{"compound": "MoNiF6", "space_group": "No. 148", "method": "r²SCAN", "calculated widest DOS gap near the Fermi level E_F [eV]": 1.143, "calculated HOMO-LUMO energy gap ΔE_HL [eV]": 0.583}
{"compound": "HfSiO4", "space_group": "I41/amd", "system": "Ir substituting for Si, 1 in 8", "experiment": "undoped HfSiO4 (amorphous): band gap = 6.0 eV", "method": "HSE06", "calculated widest DOS gap near the Fermi level E_F [eV]": 2.379, "calculated HOMO-LUMO energy gap ΔE_HL [eV]": 2.379, "total spin magnetic moment of the cell [μB]": 1, "highest spin magnetic moment among all atomic sites [μB]": 0.470}
{"compound": "C2BiO3", "space_group": "No. 12", "system": "neutral O vacancy (VO) (1-fold site), 36-atom host supercell", "method": "DSH", "calculated widest DOS gap near the Fermi level E_F [eV]": 3.923, "calculated HOMO-LUMO energy gap ΔE_HL [eV]": 3.923}
{"compound": "Ga3Al2P3Sb2", "space_group": "Cm", "system": "neutral P-on-Al antisite, 30-atom cell", "method": "HSE06", "calculated widest DOS gap near the Fermi level E_F [eV]": 0.666, "calculated HOMO-LUMO energy gap ΔE_HL [eV]": 0.666}
{"compound": "Sc8S4AsSe7", "space_group": "C2", "system": "far pair", "method": "HSE06", "calculated widest DOS gap near the Fermi level E_F [eV]": 0.465, "calculated HOMO-LUMO energy gap ΔE_HL [eV]": 0.000}
{"compound": "InGa3P3As", "space_group": "Cm", "method": "HSE06", "calculated widest DOS gap near the Fermi level E_F [eV]": 1.889, "calculated HOMO-LUMO energy gap ΔE_HL [eV]": 1.889}
{"compound": "AlIn5As6", "space_group": "No. 157", "system": "neutral As vacancy (VAs) (site 1 of 3), 36-atom host supercell", "method": "r²SCAN+D3(BJ)-ATM", "calculated widest DOS gap near the Fermi level E_F [eV]": 0.406, "calculated HOMO-LUMO energy gap ΔE_HL [eV]": 0.000}
{"compound": "Rb2MgMnF6", "space_group": "Fm-3m", "system": "Ca substituting for Mg, 1 in 4", "method": "HSE06", "calculated widest DOS gap near the Fermi level E_F [eV]": 5.470, "calculated HOMO-LUMO energy gap ΔE_HL [eV]": 5.470, "total spin magnetic moment of the cell [μB]": 20, "highest spin magnetic moment among all atomic sites [μB]": 4.500}